Computed values

With PW91, we obtain for a Bi dopant on a Zr site (Bi_Zr) in ordered BaTi0.5Zr0.5O3 in Fm-3m, cubic (1 in 4) (remark: doubtful) a net spin magnetic moment per cell of 0.407 Bohr magnetons and a highest spin magnetic moment among all atomic sites of 0.079 Bohr magnetons.
Calculations on a neutral Sc vacancy in rock-salt ScN in Fm-3m (54-atom cell) with optB88-vdW (remark: doubtful) yield a net spin magnetic moment per cell of 0.001 Bohr magnetons and a highest spin magnetic moment among all atomic sites of 0.000 Bohr magnetons.
With r²SCAN, we obtain for a neutral H interstitial in NaReO4 in C2/c (24-atom cell) a net spin magnetic moment per cell of 1 Bohr magnetons and a highest spin magnetic moment among all atomic sites of 0.661 Bohr magnetons.
With WC, we obtain for a C dopant on a N site (C_N) (site 2 of 4) in Si2GeN4 in P2_1/m, monoclinic (1 in 16) a net spin magnetic moment per cell of 1 Bohr magnetons and a highest spin magnetic moment among all atomic sites of 0.372 Bohr magnetons.
With DFT-LDA, we obtain for a Sb dopant on a Zr site (Sb_Zr) in HfZr2S6 in C2/m, monoclinic (16.7% Sb) (remark: doubtful) a net spin magnetic moment per cell of 0.002 Bohr magnetons and a highest spin magnetic moment among all atomic sites of 0.000 Bohr magnetons.
With DFT-LDA, we obtain for neutral antisite S on the Mo sublattice (S_Mo) (next to 6 S) in ordered MoS1.5Se0.5 in P3m1, trigonal (24-atom cell) (remark: doubtful) a net spin magnetic moment per cell of 0.001 Bohr magnetons.
With r²SCAN, we obtain for an Al dopant on a Zn site (Al_Zn) (site 3 of 3) in ordered Cd0.5Zn0.5Te in P3m1, trigonal (1 in 9) (remark: doubtful) a net spin magnetic moment per cell of 0.111 Bohr magnetons and a highest spin magnetic moment among all atomic sites of 0.028 Bohr magnetons.
Calculations on a neutral Al-site vacancy (V_Al) in Ga2AlSb3 in I-4m2, tetragonal (under -1% of biaxial strain in the (001) plane, 30-atom cell) with GGA-PBEsol (remark: doubtful) yield a net spin magnetic moment per cell of 0.193 Bohr magnetons and a highest spin magnetic moment among all atomic sites of 0.012 Bohr magnetons.
Calculations on a neutral As-site vacancy (V_As) (site 5 of 5) in Ga5AlPAs5 in Pm, monoclinic (24-atom cell) with GGA-PBE (remark: doubtful) yield a net spin magnetic moment per cell of 0.330 Bohr magnetons and a highest spin magnetic moment among all atomic sites of 0.045 Bohr magnetons.
Calculations on a Ge dopant on a Bi site (Ge_Bi) in tetragonal scheelite bismuth orthovanadate (1 in 4) with r2SCAN+rVV10 yield a net spin magnetic moment per cell of 1 Bohr magnetons and a highest spin magnetic moment among all atomic sites of 0.142 Bohr magnetons.
Calculations on a neutral As-site vacancy (V_As) in xenotime-type lutetium orthoarsenate (48-atom cell) with r²SCAN yield a net spin magnetic moment per cell of 1 Bohr magnetons and a highest spin magnetic moment among all atomic sites of 0.293 Bohr magnetons.
Calculations on a Cl dopant on a Se site (Cl_Se) (next to 3 In) in ordered In0.75Ga0.25Se0.5S0.5 in R3m, rhombohedral (1 in 8) with PBE+D3(BJ) (remark: doubtful: the moment doesn't fit the electron count, so bands are partly filled on this k-mesh) yield a net spin magnetic moment per cell of 0.708 Bohr magnetons and a highest spin magnetic moment among all atomic sites of 0.073 Bohr magnetons.
With r2SCAN+rVV10, we obtain for Ta substituting for Ti in tetragonal SrTiO3 in I4/mcm (1 in 8) (remark: doubtful) a net spin magnetic moment per cell of 0.481 Bohr magnetons and a highest spin magnetic moment among all atomic sites of 0.080 Bohr magnetons.
With PBEsol+D3(BJ), we obtain for a neutral Li-on-Si antisite in Li2SiO3 in Cmc21 (36-atom cell) a net spin magnetic moment per cell of 3 Bohr magnetons and a highest spin magnetic moment among all atomic sites of 1.124 Bohr magnetons.
With GGA-PBEsol, we obtain for a neutral In vacancy in InGa2P3 in P63mc (36-atom cell) (remark: doubtful) a net spin magnetic moment per cell of 0.117 Bohr magnetons and a highest spin magnetic moment among all atomic sites of 0.015 Bohr magnetons.
Calculations on S substituting for Cl (next to 2 Ti) in a sheet of ZnTiO2Cl2 (1 in 8) with GGA-PBE yield a net spin magnetic moment per cell of 1 Bohr magnetons and a highest spin magnetic moment among all atomic sites of 0.512 Bohr magnetons.
Calculations on a N dopant on an O site (N_O) in alpha-lithium iodate (16.7% N) with GGA-PBE yield a net spin magnetic moment per cell of 1 Bohr magnetons and a highest spin magnetic moment among all atomic sites of 0.583 Bohr magnetons.
Calculations on a neutral Fe-site vacancy (V_Fe) in SbFeO3 in R3c, rhombohedral (30-atom cell) with GGA-PBEsol (remark: doubtful) yield a net spin magnetic moment per cell of 3.997 Bohr magnetons.
With RPBE, we obtain for neutral antisite Zr on the Sr sublattice (Zr_Sr) in Sr2ZrSnO6 in I4/m, tetragonal (30-atom cell) (remark: doubtful) a net spin magnetic moment per cell of 0.200 Bohr magnetons and a highest spin magnetic moment among all atomic sites of 0.031 Bohr magnetons.
Calculations on a Co dopant on a Si site (Co_Si) (next to 4 Si) in ordered Ge0.25Si0.75 in P-4m2, tetragonal (1 in 24) with r²SCAN (remark: doubtful) yield a net spin magnetic moment per cell of 1 Bohr magnetons and a highest spin magnetic moment among all atomic sites of 0.900 Bohr magnetons.
Calculations on a C dopant on a N site (C_N) (3-fold site) in InAl2N3 in Cmc2_1, orthorhombic (5.56% C) with optB86b-vdW yield a net spin magnetic moment per cell of 0.999 Bohr magnetons and a highest spin magnetic moment among all atomic sites of 0.268 Bohr magnetons.
With r²SCAN, we obtain for a neutral Sc-site vacancy (V_Sc) (site 2 of 2) in ordered YSc1.5Al0.5N3 in C2/m, monoclinic (36-atom cell) (remark: doubtful: the moment doesn't fit the electron count, so bands are partly filled on this k-mesh) a net spin magnetic moment per cell of 1.899 Bohr magnetons and a highest spin magnetic moment among all atomic sites of 0.341 Bohr magnetons.
Calculations on a Sb dopant on a Mo site (Sb_Mo) in ordered W0.5Mo0.5S2 in P-6m2, hexagonal (1 in 4) with DFT-LDA (remark: doubtful) yield a net spin magnetic moment per cell of 0.187 Bohr magnetons and a highest spin magnetic moment among all atomic sites of 0.031 Bohr magnetons.
Calculations on Sn substituting for Bi in a sheet of BiSbS3 (1 in 4) with GGA-PBE (remark: doubtful: the moment doesn't fit the electron count, so bands are partly filled on this k-mesh) yield a net spin magnetic moment per cell of 0.778 Bohr magnetons and a highest spin magnetic moment among all atomic sites of 0.126 Bohr magnetons.
With PBE+D3(BJ), we obtain for a vanadium dopant on a W site (next to 6 Se) in WSSe in P-6m2, hexagonal (1 in 12) (remark: doubtful) a net spin magnetic moment per cell of 0.360 Bohr magnetons and a highest spin magnetic moment among all atomic sites of 0.147 Bohr magnetons.
Calculations on a Cu dopant on a Zn site (Cu_Zn) in Zn2SiO4 (zinc orthosilicate) in I-42d, tetragonal (1 in 8) with GGA-PBE yield a net spin magnetic moment per cell of 0.999 Bohr magnetons and a highest spin magnetic moment among all atomic sites of 0.618 Bohr magnetons.
Calculations on an In dopant on a Hf site (In_Hf) in ordered BaHf0.5Zr0.5O3 in P4/mmm, tetragonal (1 in 4) with GGA-PBE (remark: doubtful) yield a net spin magnetic moment per cell of 0.471 Bohr magnetons and a highest spin magnetic moment among all atomic sites of 0.022 Bohr magnetons.
Calculations on a Bi dopant on a Si site (Bi_Si) in ordered CdGe0.5Si0.5O3 in R3, rhombohedral (1 in 4) with WC yield a net spin magnetic moment per cell of 0.926 Bohr magnetons and a highest spin magnetic moment among all atomic sites of 0.147 Bohr magnetons.
With r2SCAN+rVV10, we obtain for a neutral Ag-site vacancy (V_Ag) in ReAg2Cl6 in R-3, rhombohedral (36-atom cell) (remark: not the ground state) a net spin magnetic moment per cell of 11 Bohr magnetons and a highest spin magnetic moment among all atomic sites of 1.762 Bohr magnetons.
With DFT-LDA, we obtain for a Sb dopant on a S site (Sb_S) in a sheet of HfS2 (hafnium disulphide) (12.5% Sb) (remark: doubtful) a net spin magnetic moment per cell of 0.000 Bohr magnetons and a highest spin magnetic moment among all atomic sites of 0.000 Bohr magnetons.
Calculations on a N dopant on an O site (N_O) (site 3 of 4) in LuScSi2O7 in C2, monoclinic (1 in 21) with GGA-PBE yield a net spin magnetic moment per cell of 1 Bohr magnetons and a highest spin magnetic moment among all atomic sites of 0.837 Bohr magnetons.
With GGA-PBEsol, we obtain for a Se dopant on a Cl site (Se_Cl) (next to 4 Cs and 2 Rb) in ordered Cs0.5Rb0.5Cl in P4/mmm, tetragonal (1 in 16) a net spin magnetic moment per cell of 1 Bohr magnetons and a highest spin magnetic moment among all atomic sites of 0.348 Bohr magnetons.